We ran DFT-r2SCAN on tetragonal O2 Si1 (space group No. 92) (α-cristobalite structure, in tension along [100], other stresses relaxed) and found that its separation of the silicon–oxygen neighbours most extended by the load at 7.5% applied tensile strain is 1.611 Å, its separation of the silicon–oxygen neighbours most extended by the load at 8.8% applied tensile strain is 1.615 Å, its separation of the silicon–oxygen neighbours most extended by the load at 9.1% applied tensile strain is 1.616 Å, its separation of the silicon–oxygen neighbours most extended by the load at 9.4% applied tensile strain is 1.617 Å, its separation of the silicon–oxygen neighbours most extended by the load at 10% applied tensile strain is 1.620 Å and its separation of the silicon–oxygen neighbours most extended by the load at 12.5% applied tensile strain is 1.630 Å.